Simulation summary

HSE06-D3(BJ)//r2SCAN+rVV10 predicts that the reaction N-SiH2(NMe2)* + NH3 → N-SiH2(NH2)* + HNMe2 (co-reactant's ligand exchange; following N-H* + SiH2(NMe2)2 → N-SiH2(NMe2)* + HNMe2; the grafted Si is bonded to one NH of the surface) on β-Si3N4(0001) with 6.0 NH2 and 6.0 NH per nm² (1.50 nm² cell) has a post-reaction slab LUMO (vs. vacuum, any volatile product removed) of -0.73 eV.

HSE06-D3(BJ)//r2SCAN+rVV10 gives the etch step (*Ge)2(*GeH)Ge(OH) + HF(g) + HF(g) → (*Ge)2(*GeH)GeF + HF(g) + H2O(g) (HF replacing OH, with a second HF as the proton's relay) on (100)-oriented germanium (2×1 surface, 1 OH + 1 H on each dimer, all OH on one side of the dimer row) (at the Ge that starts bonded to O at 1.80, Ge at 2.44, Ge at 2.45 and Ge at 2.52 Å, whose 1.80 Å bond breaks, 1.28 nm² cell) (remark: its k-points omit Γ, so the gap may be too wide) an E_LUMO of the reacted slab (E_vac = 0, any gas product removed) of -3.80 eV.